According to rev-vdW-DF2, adsorbed H atom on I-precovered Mo(321), I precoverage 6.3 × 10¹⁴ cm⁻² (1.11 nm² cell) has a net adsorbate charge (Bader partitioning of the electron density) of -0.41 e, a Δφ on adsorption of 0.05 eV and a highest-frequency harmonic mode of the adsorbate of 1373 1/cm.
According to rev-vdW-DF2, CH2* on Si-terminated NbSi2(10-12) precovered by CH3* at 7.8 nm⁻² (1.53 nm² cell) (remark: the surface itself rearranges; an adsorbed state may be short-lived; may include a further rebuilding of the surface) has a net adsorbate charge (Bader partitioning of the electron density) of -1.41 e, a Δφ on adsorption of -0.06 eV and a highest-frequency harmonic mode of the adsorbate of 2945 1/cm.